Simulation summary

| Crystal | Symmetry | System | Theory | Remark | Result |
|---|---|---|---|---|---|
| the transition state of the gas-phase abstraction Ru(cod)(CO)3 + H → Ru(cyclo[CH2CH2CHCHCH2CHCHCH])(CO)3 + H2 | - | doublet path; cod: 1,5-cyclooctadiene | ωB97X-D3(BJ) | - | absolute frequency of the imaginary mode 1314 cm-1; net Hirshfeld charge on the first reactant moiety 0.05 e; total spin population on the atoms of the first reactant 0.50 |
| α-gallium(III) nitride | - | pair made of magnesium incorporated on the gallium sublattice and manganese incorporated on the gallium sublattice, charge 0, spin 3/2, about Cs symmetry, nucleus: Ga with 4 N at 1.93 to 2.01 Å, 3.18 Å from the atom with the most spin | DD-PBE0 on HSE06 geometries | - | nuclear quadrupole coupling constant (NQCC) of gallium-69 18.7 MHz; net unpaired spin inside the atomic Voronoi polyhedron 0.005 electrons |
| rutile stannic oxide | P42/mnm | silicon incorporated on the tin sublattice, net magnetization 1 μB (q = +1), 0 μB (q = 0) | DD-r²SCAN | such values missed their lab check | classical (Franck-Condon) emission energy for radiative electron capture at charge +1 1.38 eV; vertical optical ionization energy, electron to the conduction band, initial charge state 0 3.97 eV; vertical valence-band-to-defect transition energy, initial charge +1 2.60 eV |
| initial intermediate of aqueous F⁻ cleavage of the Si-O bond in SiF3-OSi(OH)3, a cluster model for SiO2 | - | 6 further explicit waters, etchant at 1 mol/L, associative path; at this point: adduct | B3LYP-D4/C-PCM | - | d(Si–O) for the bond to the leaving group 1.638 Å |
| Ga7AlAs8 | F-43m | Zr on Al's site, an ordered alloy, with the pure elements as reservoirs | HSE06 | a hybrid suits this metal reservoir poorly; not checked against measurements | formation energy with the Fermi level at midgap 0.96 eV; most stable charge state with the Fermi level at midgap 1 e; defect formation energy at the valence band maximum (q = +1) 0.21 eV; defect formation energy at the valence band maximum (q = 0) 1.32 eV |
| H elimination from adsorbed SiH4 to adsorbed SiH3 on Si-terminated PtSi(011) (lattice axes b < a < c) carrying 5.7 F/nm² | - | supercell area of 1.58 nm² | r²SCAN+rVV10//rev-vdW-DF2 | the same calculation in rev-vdW-DF2 missed its lab check on clean surfaces' barriers; the layer has a lower arrangement that the search missed; the surface itself rearranges; counts from the reactant's rearranged layer; it binds differently on the clean surface | transition-state energy relative to that on the clean surface, both referenced to the gas phase 0.15 eV |
| CH2 adsorbed on Ir(111) precovered with 7.8 Cl per nm² | - | 1.03 nm² cell | rev-vdW-DF2 | the layer rearranges into a higher form than its reference, and a lower one may exist; the search may have missed a lower arrangement of the layer | shortest interfacial C–Ir bond, adsorbate C to surface Ir 2.03 Å; intra-adsorbate C–H bond length 1.10 Å |
| In_i in amorphous NbN | - | initially placed in the largest voids and relaxed, averaged over sites | r2SCAN | not checked against measurements; a learned potential made the glass; an estimate, as the glass settled further at some sites; the glass settled further at some sites | dissolution energy relative to bulk In 1.70 eV |
| metathesis reaction ReF6 + AlH(CH3)2 → ReHF5 + Al(CH3)2F in the gas phase | - | - | ωB97X-D3(BJ) | - | transition-state entropy at 298 K and 1 bar (relative to the separated reactants, doublet path, step 2 of 2) -170.8 J/(mol K); zero-point contribution to the transition-state enthalpy (relative to the separated reactants, doublet path, step 2 of 2) 15.0 kJ/mol |
| a bilayer of BiTeBr (Te-Bi-Br from the bottom) on BiTeBr (Br-Bi-Te from the bottom) sliding from AcB CbA to AcB AcB stacking | - | sites lettered from the bottom, anions in capitals | LDA | not checked against measurements | a (constrained to the monolayer lattice constant a_ML) 4.211 Å; sliding barrier (out of AcB AcB stacking) 50.60 meV per unit cell; sliding barrier per area (out of AcB AcB stacking) 3.296 meV/Å²; sliding barrier (out of AcB CbA stacking) 13.40 meV per unit cell; peak interlayer shear stress (out of AcB AcB stacking) 651 MPa |
| α-aluminum oxide | - | chromium incorporated on the aluminum sublattice, q = -2, S = 5/2, approximately C3 symmetry | DD-PBE0 on HSE06 geometries | - | sum of Al atomic spin populations 0.08 electrons; sum of Cr atomic spin populations 4.39 electrons; sum of O atomic spin populations 0.53 electrons |
| zirconium monocarbide | Fm-3m | oxygen interstitial, O pushes one C aside and takes its lattice position, O2 atmosphere at 1 bar, barring compound formation | r2SCAN | not checked against measurements; beyond the dilute limit, so only a formal value | log10 of the equilibrium concentration of dissolved O in atoms per host atom at 100 °C 14.7; log10 of the equilibrium concentration of dissolved O in atoms per host atom at 400 °C 6.7; log10 of the equilibrium concentration of dissolved O in atoms per host atom at 800 °C 3.0 |
| otherwise unpassivated Si(001)-2×1 surface | - | band of the antisymmetric Si-H stretch of SiH2 bonded to two Ge (one mode per cell) at the reacting site before the step SiH2* → SiH* + H* (bridging neighbouring atoms of two dimers in one row (Ge and Ge)), 2.4 nm² surface cell | PBEsol | not checked against measurements | out-of-plane IR intensity per cell 28 km/mol |
| low quartz (silicon dioxide) | - | pair made of gallium incorporated on the silicon sublattice and gallium incorporated on the silicon sublattice, charge -1, spin 1/2, about C1 symmetry, nucleus: Si with 4 O at 1.59 to 1.62 Å, 3.99 Å from the atom with the most spin | DD-PBE0 on HSE06 geometries | - | net unpaired spin inside the atomic Voronoi polyhedron 0.000 electrons |
| the gas-phase ligand exchange HfH(CH3O)3 + BH3 → HfH2(CH3O)2 + BH2OCH3 | - | - | ωB97X-D3(BJ) | - | r(Hf–O) of the reacting bond in the first reactant 1.92 Å; Mayer bond order of the reacting Hf-O bond in the first reactant 1.02; Hirshfeld charge of Hf in the first reactant 0.79 e; R_B–H (reacting bond in reactant 2) 1.20 Å; Mayer's bond order for the reacting boron-hydrogen bond in the second-listed reactant 0.98; net atomic charge of B in the second reactant from Hirshfeld analysis 0.18 e |
| tungsten semicarbide | P-31m | niobium diffusion via vacancies, occupying the W lattice site, associated with a missing W atom | r2SCAN | not checked against measurements; activation energies built on it missed their lab check | activation energy for migration in three dimensions 3.07 eV; E_saddle,max (solute hops) − E_min (solute–vacancy pair) 2.95 eV |
| Be substituted at the Zr position in non-crystalline Ru50Zr50 | - | site-averaged | PBEsol on r²SCAN geometries | the same calculation in r2SCAN missed its lab check; a learned potential made the glass; only 1 site gave a value; sites were chosen for an easy hop of the host's atom | vacancy-hop activation energy relative to Zr self-diffusion (migration barrier difference minus binding energy) 0.02 eV |
| breaking of the Si-N bond by F⁻(aq) in silicon nitride modeled as the cluster Si(OH)3-NHSiH3 | - | 4 extra explicit H2O, [etchant] = 1 M, associative pathway | r²SCAN-D4/SMD//B3LYP-D4 | this method missed its lab check | Gibbs free energy of the product complex relative to the separated reactants at 25 °C -21.9 kJ/mol |
| monoclinic ZrO2(001) hydroxylated to 7.5 bridged OH groups/nm² | - | surface O atom (bonded to 2 Zr, and to Al of the adsorbate; accepting an H bond from O; 0.2 Å below the adsorbate-free surface's top heavy atom) beside the adsorbed product of the step O-H* + AlEt3 → O-AlEt2* + C2H6, θ = 0.93 nm⁻² | HSE06 ΔSCF on r²SCAN+rVV10 geometries | its lab check passed, but had no case like this; the product may have lower forms | O 1s binding energy (referenced to the vacuum level of the adsorbate-free surface, calibrated to one measured line) 535.24 eV; ΔBE(O 1s) vs. the substrate peak 0.19 eV |
| aqueous [CoBr2(H2O)4] | - | octahedral, quartet | ωB97M-V/SMD//B3LYP-D4 with no outer waters | - | Co charge in Knizia's intrinsic atomic orbital scheme 1.33 e; mean IAO charge of the coordinated bromine atoms -0.81 e; average H2O ligand charge (IAO) 0.07 e; IAO partial charge of the most positively charged hydrogen atom 0.430 e; N_α − N_β on Co 2.78 |
| reaction H2* → 2 H* on Si-terminated IrSi(011) (axes b < a < c) precovered with 15.3 Si per nm² | - | supercell area of 1.57 nm² | rev-vdW-DF2 | this method missed its lab check on clean surfaces' barriers; the surface itself rearranges; the layer is metastable | reverse barrier height, E_b,rev, from products at infinite separation on the surface 2.14 eV |
| β-Ga2O3 | C2/m | Fe on Ga's site, octahedral Ga site, charge +2, 3 unpaired electrons | PBEsol (partly with r²SCAN force constants) + T-matrix | not checked against measurements; the defect's scattering is probably a little low; a charged defect's resonance can depend on the cell's size; leaves out scattering by the defect's spin or reorientation; the change in the bonds probably reaches beyond the atoms calculated; sensitive to a small gap between the defect's levels | first (lowest) phonon-scattering resonance frequency, from phase shifts, whether sharp or broad 5.5 THz |
| reaction Ti(CH3CH(CH3)O)4(g) + Al(C2H5)3(g) → TiAl(s) + 15/4 CH3CH(CH3)OH(g) + 1/4 CH3CHCH2(g) + 23/8 C2H4(g) + 1/4 CO(g) | - | - | ωB97M-V with measured sublimation enthalpies and rev-vdW-DF2's formation energy of the solid | this method missed its lab check | ΔH_rxn(298 K) 5.70 eV |
| amorphous In-Ga-Zn-O (In:Ga:Zn = 2:3:1) | - | O atom (bonded to 2 Ga and 1 Zn; 2.83 Å from the defect) at an O vacancy holding one H (charge +1; as H on metal; the missing O was bonded to 1 In and 2 Ga; nearest metals Ga at 1.8 Å, In at 1.9 Å, Ga at 2.8 Å, Ga at 3.3 Å and Ga at 3.4 Å) | LAK on r²SCAN geometries | such values missed their lab check; a learned potential made the glass | ¹⁷O quadrupolar coupling constant C_Q 4.65 MHz |